tetragonal LaCuOSe(102) with an orthorhombic TiGe2(111) overlayer; r2SCAN+rVV10 (remark: this method failed a lab check: work of separation); work per unit area to separate the interface into two free surfaces 0.88 J/m^2
I41/amd ZrSiO4(100) on F-43m ZnTe(110); r2SCAN+rVV10 with HSE06 band edges; valence-band edge of ZrSiO4 above that of ZnTe -3.84 eV; conduction-band edge of ZrSiO4 above that of ZnTe 0.62 eV
Au(111) on MoB(110) (α-MoB structure); r2SCAN+rVV10; reversible work per unit area to separate the interface into two free surfaces 2.77 J/m^2; interface distance d_int 1.85 Å
P63/mmc Pt2Si3(10-10) on Fm-3m AgCl(100); r2SCAN+rVV10 (remark: this method failed a lab check: work of separation); work per unit area to separate the interface into two free surfaces 1.26 J/m^2
tetragonal CdZnTe2(112) [zincblende (110)] with a rhombohedral LiPb(11-20) overlayer; r2SCAN+rVV10 (remark: this method failed a lab check: work of separation); work per unit area to separate the interface into two free surfaces 0.59 J/m^2
I4/mmm BaO2(001) on R-3m KSmS2(10-14); r2SCAN+rVV10 with HSE06 band edges (remark: 4f levels left out); valence-band edge of BaO2 above that of KSmS2 -0.78 eV; conduction-band edge of BaO2 above that of KSmS2 -0.02 eV
6H-SiC(0001)–HfZn2 interface; r2SCAN meta-GGA; specific interface energy γ_i 0.82 J/m^2
Zn(0001) on YAlO3(100) (orthorhombic perovskite structure); r2SCAN+rVV10; interface distance d_int 2.40 Å
In(101) on LaPO4(001) (monazite structure); r2SCAN+rVV10 (remark: this method failed a lab check: a work of adhesion's change between two substrates); reversible work per unit area to separate the interface into two free surfaces 0.48 J/m^2; work of adhesion (capped at twice the metal surface energy) 0.48 J/m^2; Young–Dupré contact angle 94 deg
In_Si at the Ti5Si3(0001)/Si(111) interface, at a coverage of 0.65 × 10¹⁴ atoms cm⁻²; r2SCAN meta-GGA (remark: another sort of site lies lower; an idealized interface; this method failed its lab check); Schottky barrier height change for electrons relative to the clean interface -0.01 eV
rhombohedral RbTmO2(0001) with an orthorhombic Mo2C(101) overlayer; r2SCAN+rVV10; minimum interfacial distance 3.48 Å; interface dipole 3.00 eV
orthorhombic Co2Si(001)/trigonal AlAsO4(01-12) Schottky contact; r2SCAN+rVV10 with HSE06 band edges (remark: this method failed a lab check: a barrier's change between two metals on one substrate); electron barrier height 1.59 eV; hole barrier height 4.65 eV